| crystal | space group | case | method | result |
|---|---|---|---|---|
| Pd3Fe | I4/mmm | - | DFT-PBEsol | N(E) within ~0.2 eV of EF 0.751 states/eV per atom; average band velocity magnitude at EF 3.008 10⁵ m/s; spin polarization near the Fermi level -42.73 %; polycrystalline shear modulus in the Voigt-Reuss-Hill approximation 73.01 GPa; isotropic Young's modulus in the Voigt–Reuss–Hill (VRH) scheme 195.2 GPa; elastic stiffness coefficient c11 247.4 GPa |
| HfV2SnS8 | P2/m | spins alternating (001) planes | HSE06+D3(BJ) | N(E) within ~0.4 eV of EF 0.113 states/eV per atom; largest single-site spin moment (m_max) 1.183 μB; energy relative to the solution obtained from ferromagnetic initial spins 1.81 meV per V atom |
| Ni2PdPtMn2 | P4/mmm | at 2 GPa | DFT-PBEsol | N(E) within ~0.2 eV of EF 1.063 states/eV per atom; spin polarization near the Fermi level -16.75 %; largest single-site spin moment (m_max) 3.541 μB; orbital moment m_orb of the most strongly magnetic element 0.007 μB |
| BeCd3Zn6S10 | Pm | - | revPBE0 | calculated bandgap energy 3.5 eV |